hafnon (hafnium orthosilicate), complex formed by P at the Si position and Si on the Hf site (PSi–SiHf), charge -1, atom: P with 4 O at 1.50 to 1.56 Å, part of the defect; r²SCAN ΔSCF (remark: such values missed their lab check, which had only other elements); P 2p XPS chemical shift vs. P on the Si site (q = +1) -1.11 eV; initial-state term of ΔEB(P 2p) (reference: P on the Si site, defect charge +1) -1.08 eV; final-state contribution to the P 2p core-level shift relative to P on the Si site in charge state +1 -0.03 eV
zinc-blende indium(III) phosphide (space group F-43m), Ga at the P position (GaP), charge +4, atom: P with 4 In at 2.55 to 2.72 Å and 1 Ga at 2.70 Å, 2.7 Å from the defect; HSE06 ΔSCF on r²SCAN geometries (remark: such values missed their lab check, which had only other elements; one k-point can split like atoms by about 0.3 eV); P 2p XPS chemical shift relative to the defect-free host 1.21 eV